Simulation summary

CdZnS$_2$ in R3m, No. 160, biaxially strained by -0.5% in the (10$\bar{1}$0) plane; Stillinger-Weber (force field); volume: 22 Å³ per atom
SrSnHf$_2$O$_6$ in P4/mmm, No. 123; DFT-PBEsol; elastic constant C33: 367.1 GPa; elastic constant C44: 71.07 GPa; Poisson's ratio (Hill average): 0.276; longitudinal speed of sound in a polycrystal: 6.181 km/s; transverse speed of sound in a polycrystal: 3.440 km/s; elastic Debye temperature: 476.2 K
2H-VTe$_2$; DFT-PBE; density of states at the Fermi level: 0.325 states/eV per atom; spin polarisation near the Fermi level: -45.56 %; largest spin moment on one atom: 0.850 μB
Cs2LiIrC6N6 in Fm-3m; DFT-PBEsol; electron effective mass: 0.55 electron masses
W$_2$SSe$_3$ in Pmn2$_1$, No. 31, -2.25% equibiaxial strain in (001), other strain components zero; DFT-r2SCAN (remark: doubtful); electron effective mass: 0.40 electron masses
Sn$_2$S$_2$SeTe in P3m1, No. 156; DFT (LDA) (remark: doubtful: it includes the strain energy of another functional's geometry); formation energy: -0.3 eV per atom
HfZr$_2$TiO$_8$ in P$\bar{4}$m2, No. 115; DFT-PBE; computed smallest direct gap: 2.335 eV
Ga$_5$Al$_3$As$_4$Sb$_4$ in Cm, No. 8; DFT (LDA); formation energy: -0.2 eV per atom